Computed values

[DFT-r2SCAN] trigonal PdB [P-3m1, No. 164]: enthalpy of formation = -0.04 eV/atom
[r²SCAN+U] KSr2Ti2OsO9 [P-3m1]: enthalpy of formation = -2.82 eV/atom
[DFT-r2SCAN] orthorhombic Ni4SnAs3 [Cmcm, No. 63]: enthalpy of formation = -0.27 eV/atom
[DFT-r2SCAN] monoclinic Ni3Pd6Te [C2/m, No. 12]: enthalpy of formation = -0.06 eV/atom
[DFT-r2SCAN] monoclinic WO2, spin polarization neglected: enthalpy of formation = -2.10 eV/atom [experiment: WO2 (P21/c): formation enthalpy = -589.5 kJ/mol, or -2.037 eV/atom (298.15 K)]
[DFT-r2SCAN] monoclinic Mo2NiPt3 [Cm, No. 8]: enthalpy of formation = -0.30 eV/atom
[r²SCAN+rVV10] NaLiSrS2 [P3m1]: enthalpy of formation = -1.78 eV/atom
[r²SCAN+U] tetragonal WBO4 [I41/a, No. 88]: enthalpy of formation = -2.13 eV/atom